Simulation summary

| crystal | system | method | remark | O 1s initial-state CLS (binding-energy scale, perfect-crystal reference) of one atom at a distance of 3.1 Å from the defect centre [eV] | silicon 2p initial-state core-level shift (CLS) in binding energy with respect to the pristine crystal, for the one atom with the lower value among 2 inequivalent types 3.3 Å from the center of the defect [eV] | initial-state Si 2p core-level shift (CLS, binding-energy scale) from pristine bulk for one atom in the shell 3.3 Å from the defect center, higher in value of the shell's 2 site classes [eV] | initial-state ΔBE(O 1s) w.r.t. perfect crystal (one atom at r = 3.6 Å from defect center, 3rd highest value of 3 site types at this r) [eV] | initial-state O 1s core-level shift (ΔBE) from pristine bulk for one atom in the shell 3.6 Å from the defect center, ranked 2nd of the shell's 3 site classes by decreasing value [eV] | initial-state O 1s ΔBE referenced to the defect-free host (1 atom, distance to defect center 3.6 Å, algebraic maximum over 3 nonequivalent sites at that distance) [eV] |
|---|---|---|---|---|---|---|---|---|---|
| low quartz (silica) | Sn_Si–V_Si center, q = 0 | r2SCAN | such values missed their lab check | -0.57 | -0.06 | 0.45 | 0.14 | 0.20 | 0.27 |